HSE06 ΔSCF on r²SCAN+rVV10 geometries gives a C atom (in C4H10AlO3; bonded to 3 H and C; one of 2 alike) of the adsorbed product of the step O-AlEt2* + O3 → O-AlEt(OOOEt)* (earlier: AlEt3 monomer binds at O-H and loses Et as C2H6) on α-cristobalite SiO2(101) with 4.9 single silanols per nm² (coverage 0.61 per nm²) (remark: not checked against measurements; the product may have lower forms) a core-level C 1s binding-energy shift (relative to C bonded to 3 H and C in gaseous AlEt3) of -0.42 eV.
r²SCAN ΔSCF on r²SCAN+rVV10 geometries gives a C atom (bonded to 3 H and Al; C-Al 1.98 Å) of intact adsorbed AlMe2(OiPr) on hydroxyl-covered monoclinic ZrO2(-111) with a bridging OH density of 4.5 × 10¹⁴ cm⁻² (surface concentration Γ = 0.75 nm⁻²) (remark: not checked against measurements; a bond of the surface opens) a core-level C 1s binding-energy shift (relative to C bonded to 3 H and Al in gaseous AlMe2(OiPr), 1.95 Å from its heavy neighbour) of -1.71 eV, an initial-state part of the C 1s shift (relative to C bonded to 3 H and Al in gaseous AlMe2(OiPr), 1.95 Å from its heavy neighbour) of -0.74 eV and a final-state (screening) part of the C 1s shift (relative to C bonded to 3 H and Al in gaseous AlMe2(OiPr), 1.95 Å from its heavy neighbour) of -0.97 eV.
PBEsol ΔSCF on r²SCAN+rVV10 geometries predicts that a C atom (in C2H5S; bonded to 3 H and C) of reacted EtSH (split into C2H5S (on Zn) and H2O (with OH from the slab, with no bond to the surface)) on hydroxylated wurtzite ZnO(10-10) with 3.0 terminal OH, 3.0 bridging OH and 3.0 H2O per nm² (surface concentration Γ = 0.75 nm⁻²) (remark: not checked against measurements; other products may be lower) has a core-level C 1s binding-energy shift (relative to C bonded to 3 H and C in gaseous EtSH) of -1.72 eV.
RPBE ΔSCF on r²SCAN+rVV10 geometries gives a C atom (in C8H13Pt; bonded to H and 2 C, and to 2 W of the surface; one of 2 alike) of reacted Pt(MeCp)Me3 (split into C8H13Pt (on W) and CH3 (on W)) on pristine tungsten (110) substrate (surface concentration Γ = 0.88 nm⁻²) (remark: not checked against measurements; other products may be lower) a core-level C 1s binding-energy shift (relative to C bonded to H, 2 C and Pt in gaseous Pt(MeCp)Me3, a mean over 4 such atoms, after adding the adsorbate-free surface's work function) of -1.01 eV.
PBEsol ΔSCF on r²SCAN+rVV10 geometries predicts that a C atom (bonded to H and 3 F) of intact adsorbed CHF3 on fluorinated (001)-oriented m-HfO2 slab with 7.6 bridge-bonded F atoms per nm² (surface concentration Γ = 0.95 nm⁻²) (remark: not checked against measurements; one of several forms of this termination; the surface is metastable, as it has a lower form; less sure, as electrons probably drifted into a level that the hole pulls down) has a core-level C 1s binding-energy shift (relative to C bonded to H and 3 F in gaseous CHF3) of -0.95 eV.
PBEsol ΔSCF on r²SCAN+rVV10 geometries gives a C atom (bonded to 2 H, C and Ga; C-C 1.53 Å, C-Ga 2.05 Å; one of 2 alike) of intact adsorbed GaEt3 on pristine cobalt (0001) substrate (surface concentration Γ = 1.19 nm⁻²) (remark: not checked against measurements; at best metastable, as a reacted form is lower) a core-level C 1s binding-energy shift (relative to C bonded to 2 H, C and Ga in gaseous GaEt3, after adding the adsorbate-free surface's work function) of -1.23 eV.
RPBE ΔSCF on r²SCAN+rVV10 geometries predicts that a C atom (in C6MoO6; bonded to O and Mo, and to 3 Ta of the surface; one of 4 alike) of reacted Mo(CO)6 (split into C5MoO5 (on Ta) and CO (on Ta)) on bare θ-TaN(0001), ending in Ta (surface concentration Γ = 1.12 nm⁻²) (remark: not checked against measurements; the surface is metastable, as it has a lower form; other products may be lower) has a core-level C 1s binding-energy shift (relative to C bonded to O and Mo in gaseous hexacarbonylmolybdenum, after adding the adsorbate-free surface's work function) of -3.66 eV.
HSE06 ΔSCF on r²SCAN+rVV10 geometries gives a C atom (bonded to 3 H and N; one of 3 alike) of intact adsorbed AlH3(NMe3) on hydroxyl-terminated α-Al2O3(0001) at a bridging OH coverage of 15.3 nm⁻² (surface concentration Γ = 0.73 nm⁻²) (remark: not checked against measurements) a core-level C 1s binding-energy shift (relative to C bonded to 3 H and N in gaseous AlH3(NMe3)) of -1.26 eV.
HSE06 ΔSCF on r²SCAN geometries gives a vanadium substitutional on Si in 4H-SiC (space group #186) (4H polytype, charge +1, on the Si site with 4 C at 1.89 to 1.90 Å, atom: C with 1 V at 1.91 Å and 3 Si at 1.91 Å, 1.9 Å from the defect) (remark: such values missed their lab check) a core-level C 1s binding-energy shift (relative to the same site in the perfect crystal) of 0.53 eV and a core-level C 1s binding-energy shift (relative to the mean over C's sites in the perfect crystal) of 0.51 eV.
PBEsol ΔSCF on r²SCAN+rVV10 geometries predicts that a C atom (bonded to H and 2 C, and to Ti of the surface; one of 4 alike) of intact adsorbed HfCp(NMe2)3 on clean C54 TiSi2(001) surface (surface concentration Γ = 0.64 nm⁻²) (remark: not checked against measurements; the thin slab distorts; the surface is metastable, as it has a lower form; partly dissociated, with a bond stretched by over 18%; at best metastable, as a reacted form is lower) has a core-level C 1s binding-energy shift (relative to C bonded to H, 2 C and Hf in gaseous HfCp(NMe2)3, after adding the adsorbate-free surface's work function) of -1.53 eV.
RPBE ΔSCF on r²SCAN+rVV10 geometries gives a C atom (bonded to H and 2 C, and to Ni of the surface) of intact adsorbed RuCp2 on clean (010) face of orthorhombic NiSi (Pnma, shortest axis b) (surface concentration Γ = 0.89 nm⁻²) (remark: not checked against measurements; the thin slab distorts; the surface is metastable, as it has a lower form; partly dissociated, with a bond stretched by over 18%) a core-level C 1s binding-energy shift (relative to C bonded to H, 2 C and Ru in gaseous RuCp2, after adding the adsorbate-free surface's work function) of -1.30 eV.
HSE06 ΔSCF on r²SCAN+rVV10 geometries gives a C atom (in C4H10Al; bonded to 2 H, C and Al; one of 2 alike) of the adsorbed product of the step O-H* + AlEt3 → O-AlEt2* + C2H6 on amorphous Ta2O5 with 4.7 OH groups/nm² (surface concentration Γ = 0.79 nm⁻²) (remark: not checked against measurements; one small patch, and a learned potential made the glass; the surface is metastable, as it has a lower form; the product may have lower forms) a core-level C 1s binding-energy shift (relative to C bonded to 2 H, C and Al in gaseous AlEt3) of -1.87 eV.